mBEEF run on GaIrTcTa in P42/mmc, no. 131 finished: density of states within about 0.2 eV of the Fermi energy = 0.117 states/eV per atom